First-principles data

SCAN+rVV10 predicts that In substituting for Al (site 2 of 2) in Hf4Nb2Al3C3 [C2/c] (1 in 6) (remark: doubtful: it includes the strain energy of another functional's geometry) has an energy of substitution of -0.02 eV.

DFT-r2SCAN predicts that Pb_In (site 2 of 2) in monoclinic AlGa2In3As6 [P2, monoclinic] (1 in 6) (remark: doubtful) has an energy of substitution of 1.42 eV.

DFT (LDA) predicts that Al_Si (site 1 of 4) in tetragonal Ge5Si7 [P-4m2, tetragonal] (1 in 28) has an energy of substitution of 0.44 eV.

r2SCAN+SOC gives Ta_Sc in hexagonal GaAgSc [P63/mmc, hexagonal] (1 in 12) (remark: doubtful: it includes the strain energy of another functional's geometry) an energy of substitution of 1.58 eV.

r2SCAN+rVV10 predicts that S_Br in monoclinic HgBa2O2Br2 [C2/m, monoclinic] (1 in 8) has an energy of substitution of 2.80 eV.

DFT-PBEsol gives F substituting for O (site 3 of 3) in Mg3Pb3P2TeO14 [P321] (1 in 28) (remark: doubtful: two programs disagree under PBEsol) an energy of substitution of 1.18 eV.

DFT-PBEsol predicts that Ag substituting for Cu (12-fold site) in Hf3Cu4Si2 [P-62m] (1 in 12) has an energy of substitution of 0.55 eV.

DFT-r2SCAN gives Si_In (site 2 of 2) in orthorhombic GaIn3As4 [Pmm2, orthorhombic] (1 in 12) an energy of substitution of 1.55 eV.

DFT-r2SCAN predicts that C_P in hexagonal WPdP2 [P63/mmc, hexagonal] (1 in 16) has an energy of substitution of 2.03 eV.

DFT-HSE06 gives Bi_Te (next to 1 Hg and 3 Zn) in monoclinic Zn2Hg3BeTe6 [Cm, monoclinic] (1 in 18) an energy of substitution of 2.15 eV.

DFT-HSE06 predicts that Rh_Ir in rhombohedral Al4CoIr2La [R-3m, rhombohedral] (1 in 8) has an energy of substitution of -0.15 eV.

rVV10 predicts that Au substituting for Zn in Mg2SnZnO4 [Pmm2] (1 in 4) (remark: doubtful) has an energy of substitution of 1.88 eV.